When the (001) surface of C49 TiSi2 in Cmcm (7.1 Å film) is calculated with PBE, the density of states N(E) averaged over approximately E_F ± 0.2 eV is 0.462 states/eV per atom.
We ran PBEsol on B2 AgMg (110) in Pm-3m (thickness t = 11.6 Å) and found that its density of states N(E) averaged over approximately E_F ± 0.2 eV is 0.342 states/eV per atom.
When a (001) surface slab of Ta (with a thickness of about 10 Å) is calculated with PBE, the density of states N(E) averaged over approximately E_F ± 0.2 eV is 0.858 states/eV per atom.
When TiSi (100) in Cmmm (thickness t = 5.5 Å) is calculated with vdW-DF-cx, the density of states N(E) averaged over approximately E_F ± 0.2 eV is 0.893 states/eV per atom.
When WVN2 (100) in Imm2 (thickness t = 7.1 Å) is calculated with r2SCAN, the density of states N(E) averaged over approximately E_F ± 0.2 eV is 0.505 states/eV per atom.
We ran r²SCAN+rVV10 on the (11-20) surface of ZrWN2 in P-6m2 (5.5 Å film) and found that its density of states N(E) averaged over approximately E_F ± 0.2 eV is 0.200 states/eV per atom.
When W2TaGe2Si4 (010) in Cm (thickness t = 4.6 Å) is calculated with PBEsol, the density of states N(E) averaged over approximately E_F ± 0.2 eV is 0.589 states/eV per atom.
When a (010) film of Fe2Co (about 8 Å thick ({110} on the underlying cubic axes), with Mn for the outermost Fe) is calculated with r2SCAN, the density of states N(E) averaged over approximately E_F ± 0.2 eV is 0.716 states/eV per atom, the spin polarization near E_F is -56.45 % and the maximum atom-resolved spin moment is 3.496 μ_B.